Experiment gives C (Fd-3m) a C44 of 578 GPa (diamond, single crystal, 298 K, adiabatic). According to revPBE+D3, diamond (C) has an elastic modulus C33 of 1069 GPa, an elastic modulus C44 of 580 GPa and an elastic modulus C66 of 580 GPa.

At the HSEsol level, Cd2SnO4 (space group Pbam) shows a computed smallest direct band-gap energy Eg,dir of 2.14 eV.